First-principles data

LaPdIn<sub>5</sub> (P4/mmm) was studied in DFT-PBEsol, where its bulk modulus K equals 70 GPa.

Within DFT-r2SCAN, Mg<sub>3</sub>WO<sub>6</sub> (R-3) is found to have a bulk modulus K of 146 GPa.

Within DFT-r2SCAN, Zr<sub>5</sub>CuSn<sub>3</sub> (P6<sub>3</sub>/mcm) is found to have a bulk modulus K of 118 GPa.

Within DFT-r2SCAN, ZrTa<sub>3</sub>C (Pnma) is found to have a bulk modulus K of 188 GPa.

Sc<sub>5</sub>Cu<sub>2</sub> (C2/c) was studied in DFT-r2SCAN, where its bulk modulus K equals 66 GPa.

AgCdInS<sub>3</sub> (C222) was studied in r2SCAN+rVV10, where its bulk modulus K equals 63 GPa.

Zr<sub>3</sub>Sn<sub>2</sub> (P4/mbm) was studied in DFT-r2SCAN, where its bulk modulus K equals 112 GPa.

Within r2SCAN+U, Mg<sub>11</sub>Mn<sub>2</sub>O<sub>13</sub> (Immm) is found to have a bulk modulus K of 165 GPa.